Q: What does r²SCAN give for antiperovskite Na3HTe?
A: The density is 3.12 g/cm³, the energy above competing phases is -8 meV/atom and the cohesive energy is 2.37 eV/atom.

Task: estimate the r²SCAN result for Pa2FeB10 (space group Pbam).
Answer: density 8.32 g/cm³, energy above competing phases -5 meV/atom, cohesive energy 6.62 eV/atom and states at Fermi level 0.40 per eV per atom

Q: What does rev-vdW-DF2 give for AsSe (arsenic monoselenide) (space group Cmcm)?
A: The density is 5.85 g/cm³, the energy above competing phases is 183 meV/atom and the states at Fermi level is 0.45 per eV per atom.
In experiments on AsSe (monoclinic, P21/c), the density is 4.811 g/cm³.

Q: What does r²SCAN give for intermetallic In4Sn2Bi (space group I4/mmm)?
A: The density is 7.73 g/cm³, the energy above competing phases is 121 meV/atom, the cohesive energy is 2.53 eV/atom and the states at Fermi level is 0.45 per eV per atom.